HSE06 on r²SCAN geometries gives an O atom (bonded to 1 In, 1 Ga and 1 Zn at 1.85 to 2.19 Å) in non-crystalline In–Ga–Zn oxide with [In]:[Ga]:[Zn] = 2:1:1 (defect-free, quenched sample 3) (remark: such values missed their lab check; a learned potential made the glass) a quadrupole coupling C_Q of ¹⁷O of 3.65 MHz. LAK on r²SCAN geometries gives an O atom (bonded to 2 In and 2 Zn; 3.62 Å from the defect) at an O vacancy holding one H (charge +1; as H on metal; the missing O was bonded to 1 Ga and 2 Zn; nearest metals Ga at 1.7 Å, Zn at 1.8 Å, Zn at 2.4 Å, Zn at 3.3 Å and Zn at 3.4 Å) in low-density non-crystalline InGaZnO$_4$ (mass density 5.53 g/cm³) (remark: such values missed their lab check; a learned potential made the glass) a quadrupole coupling C_Q of ¹⁷O of 0.92 MHz.